Simulation summary

Q: What does Boltzmann equation in r²SCAN+rVV10 give for Tl3InTe4 (I-42m) (temperature: 300)?
A: The orientation-averaged phonon thermal conductivity at 300 K from r²SCAN Boltzmann transport calculations is 0.39 W/m·K, the worst-direction phonon thermal conductivity kph at 300 K (Boltzmann transport, r2SCAN) is 0.26 W/m·K, the κL,max/κL,min at 300 K (r2SCAN, BTE) is 2.42, the mean ratio of phonon line width to phonon frequency at 300 K (DFT-BTE, r2SCAN) is 6.66 % and the relative coherence contribution to the lattice thermal conductivity at 300 K (BTE, r2SCAN) is 17.79 %.

Task: estimate the r²SCAN+rVV10 result for Ag3Al5Se9 (P21/c).
Answer: theoretical density 4.71 g/cm3, energy above the convex hull of competing phases 25 meV/atom and cohesion energy 3.86 eV/atom

Q: What does anisotropic Eliashberg theory in r²SCAN give for Ti5ZnB4N (Pmmm)?
A: The r2SCAN superconducting critical temperature from the anisotropic Eliashberg equations is 0.1 K.

Q: What does r²SCAN+U give for Mo2BiLu3O12 (P2, monoclinic)?
A: The formation energy from the elements is -2.76 eV/atom.

Q: What does r²SCAN+rVV10 give for Mg2TaN2 (R-3m)?
A: The formation energy from the elements is -0.96 eV/atom.

Q: What does HSE06+D3 give for ZnC3H9P2O6N·H2O (P-1)?
A: The calculated Eg (direct) is 6.93 eV, the theoretical density is 2.22 g/cm3 and the energy above the convex hull of competing phases is 110 meV/atom.

Task: estimate the DFT (r2SCAN) result for Fe4Co3Sn (R-3m).
Answer: theoretical density 8.46 g/cm3, energy above the convex hull of competing phases 195 meV/atom, cohesion energy 4.48 eV/atom and DOS at the Fermi level 0.69 per eV per atom

Q: What does DFT (r2SCAN) give for calcite-type AlBO3 (temperature: 300)?
A: The lattice thermal conductivity along the c axis at 300 K (BTE, r2SCAN) is 42.56 W/m·K.